First-principles data

DFT (PBE) gives Cd4Hg2SeS5 (P3m1) a mixing energy relative to Cd<sub>2</sub>HgS<sub>3</sub> and Cd<sub>2</sub>HgSe<sub>3</sub> in the P3m1 structure of 8.492 meV per atom.